{"formula": "amorphous form of Ga2O3", "case": "Ga atom (bonded to 5 O; 3.85 Å from the defect) at an O vacancy holding one H (charge +1; as H on metal; the missing O was bonded to 3 Ga; nearest metals Ga at 1.7 Å, Ga at 1.9 Å, Ga at 2.1 Å, Ga at 3.3 Å and Ga at 3.4 Å)", "xc": "HSE06 on r2SCAN geometries", "remark": "such values missed their lab check; a learned potential made the glass", "quadrupole coupling C_Q of ⁷¹Ga [MHz]": -26.8}
{"formula": "melt-quenched amorphous InGaZnO4 (quench rate 3 K/ps)", "case": "Ga atom (with a share of the trapped electrons; neighbours O at 1.88, 1.90 and 1.91 Å; nearest metal In at 2.66 Å; 3.06 Å from the defect) at interstitial H (charge -1; as a hydroxyl; nearest metals Ga at 2.4 Å, Zn at 2.5 Å, Zn at 2.9 Å, Zn at 2.9 Å and Ga at 3.1 Å)", "xc": "r2SCAN", "remark": "such values missed their lab check; a learned potential made the glass; metals trap two of the electrons, and in HSE06 such forms are almost never as stable as charge +1", "quadrupole coupling C_Q of ⁷¹Ga [MHz]": 28.5, "field-gradient asymmetry η": 0.07}
{"formula": "In-Ga-Zn oxide (amorphous, 1:1:4 metal atomic ratio)", "case": "Ga atom (bonded to 5 O; to 4 O without the defect; 2.97 Å from the defect) at an O vacancy holding two H (charge 0; as two H on metals; the missing O was bonded to 2 Ga and 1 Zn; nearest metals Zn at 1.9 Å, Ga at 1.9 Å, Ga at 2.1 Å, Ga at 3.0 Å and Ga at 3.1 Å)", "xc": "r2SCAN", "remark": "such values missed their lab check; a learned potential made the glass; includes a lasting rearrangement of the glass; the sign means little, as η is near 1", "quadrupole coupling C_Q of ⁷¹Ga [MHz]": 10.0, "field-gradient asymmetry η": 0.98}
{"formula": "In-Ga-Zn oxide (amorphous, 1:3:2 metal atomic ratio)", "case": "Ga atom (bonded to 4 O; 3.82 Å from the defect) at an O vacancy holding two H (charge +2; as one H on metal and a hydroxyl; the missing O was bonded to 1 In, 1 Ga and 2 Zn; nearest metals Ga at 1.7 Å, Zn at 2.1 Å, Zn at 2.3 Å, In at 2.8 Å and Ga at 3.5 Å)", "xc": "r2SCAN", "remark": "such values missed their lab check; a learned potential made the glass", "quadrupole coupling C_Q of ⁷¹Ga [MHz]": 13.6, "field-gradient asymmetry η": 0.87}
{"formula": "In-Ga-Zn oxide (amorphous, 2:2:1 metal atomic ratio)", "case": "Ga atom (bonded to 4 O at 1.84 to 1.89 Å) (the higher in coupling of 2 such), non-defective cell, melt-quench realization 4", "xc": "LAK on r2SCAN geometries", "remark": "such values missed their lab check; a learned potential made the glass", "quadrupole coupling C_Q of ⁷¹Ga [MHz]": 11.6}